Pt₅Co₂SiGe₃ in No. 156; v2-sregTM; density of states within about 0.4 eV of the Fermi level 0.533 states/eV per atom
Ti₃MoCo₂Si₂Ge in No. 44; GGA-PBEsol; density of states within about 0.4 eV of the Fermi level 0.575 states/eV per atom; energy relative to the Pm order 1.664 meV/atom